[DFT-PBEsol] SiGe [P3m1]: orientationally averaged effective hole mass (harmonic average) = 0.120 mₑ
[DFT-PBE] KInPI [R3m] (remark: doubtful): orientationally averaged effective hole mass (harmonic average) = 0.294 mₑ
[mBJ] Mg₃Y₂As₄ [P-43m]: orientationally averaged effective hole mass (harmonic average) = 0.607 mₑ
[DFT-PBEsol] GeTeO₄ [Cmmm]: orientationally averaged effective hole mass (harmonic average) = 0.552 mₑ, Hill-averaged shear modulus GH = 76.60 GPa, VRH Young's modulus = 202.1 GPa
[DFT-PBE] KLaZr₂O₆ [P4/mmm] (remark: doubtful): orientationally averaged effective hole mass (harmonic average) = 1.624 mₑ
[r2SCAN+rVV10] InGa₃Se₃S [P3m1]: orientationally averaged effective hole mass (harmonic average) = 0.302 mₑ
[DFT-PBE] W3MoTe8 [P-6m2], -2.4% uniaxial strain along [11-20]: orientationally averaged effective hole mass (harmonic average) = 0.533 mₑ
[GFN1-xTB (tight binding)] TiO₂(B), +1.5% (001) biaxial strain (remark: doubtful): orientationally averaged effective hole mass (harmonic average) = 3.311 mₑ; vs expt.: unstrained TiO2 (anatase, I41/amd): hole mass = 0.8 m_e